DFT results

[r2SCAN] amorphous InGaZnO4 (a-InGaZnO4), In atom (with a share of the trapped electrons; neighbours O at 2.14, 2.16, 2.28 and 2.58 Å; nearest metal Zn at 2.55 Å; 3.28 Å from the defect) at interstitial H (charge -1; as a hydroxyl; nearest metals Zn at 2.5 Å, Ga at 2.6 Å, Ga at 2.6 Å, Zn at 2.7 Å and In at 3.0 Å) (remark: not checked against measurements; a learned potential made the glass; it may ionize in a larger cell; metals trap two of the electrons, and in HSE06 such forms are almost never as stable as charge +1; includes a lasting rearrangement of the glass; without the cell's charged background, about 0.2 eV higher per unit of positive charge; with the core hole its sign may differ): initial-state indium 1s core-electron binding energy minus its mean value in the film without defects = -0.01 eV, initial-state ΔBE(In 1s) vs. the same atom without the defect = 0.14 eV